{"formula": "rutile-type tungsten dioxide(001)", "case": "thickness t = 4.1 Å", "xc": "PBE", "near-Fermi-level density of states (DOS, window half-width ≈ 0.2 eV) [states/eV per atom]": 0.289}
{"formula": "BaZnOSe", "sg": "Pm", "xc": "HSE03", "computed band gap [eV]": 1.73}
{"formula": "spinel cobalt chromite", "case": "neutral chromium vacancy defect (Vac_Cr), 28-site supercell", "xc": "r²SCAN", "cell spin magnetic moment [μ_B]": 6, "maximum local spin moment [μ_B]": 2.826}
{"formula": "Fe₃Si (triiron silicide)", "sg": "Pm3̄m", "case": "(111) slab, thickness t = 8.3 Å", "xc": "SevenNet-0 (machine-learned potential)", "γ_surf [J/m2]": 1.47}